Computed values

1. Sr3Ir4Ga4 (I-42m): r²SCAN+SOC electronic DOS in a window of about ±0.4 eV centered on the Fermi energy 0.511 states/eV per atom